Crystal  Symmetry  System  Functional  Remark  Isotropic hf interaction constant a of ⁶⁹Ga [MHz]  b(⁶⁹Ga) (axial hf term, A∥ = a + 2b) [MHz]
monoclinic Ga<sub>2</sub>O<sub>3</sub>  -  complex formed by Mg on the Ga site and Si on the Ga site, charge +1, spin 1/2, on the Ga site with 4 O at a mean 1.84 Å and the Ga site with 6 O at a mean 2.00 Å, about C1 symmetry, nucleus: Ga with 4 O at 1.83 to 1.87 Å, 4.36 Å from the atom with the most spin  DFT-HSE06  the isotropic part lacks core polarization  -5.79  1.37
wurtzite GaN  P63mc  Li on Ga's site next to Mg on Ga's site, charge -1, spin 1, about Cs symmetry, nucleus: Ga with 4 N at 1.90 to 1.96 Å, 3.93 Å from the atom with the most spin, mean of 2 alike  r2SCAN on HSE06 geometries  the isotropic part lacks core polarization; in a test radical the isotropic part was over 25% off the all-electron value  -48.5  0.98
zinc-blende GaAs  F-43m  Zr on the Ga site, charge 0, spin 1/2, about D2 symmetry, nucleus: Ga with 4 As at 2.44 to 2.45 Å, 8.04 Å from the atom with the most spin, mean of 4 alike  DD-PBE0 on HSE06 geometries  the isotropic part lacks core polarization  7.42  0.27
zinc-blende GaP  F-43m  Au on Ga's site, charge +1, spin 3/2, about Td symmetry, nucleus: Ga with 4 P at 2.36 Å, 9.44 Å from the atom with the most spin, mean of 4 alike  DFT-HSE06  the ground state is unsure; the isotropic part lacks core polarization  -1.16  0.02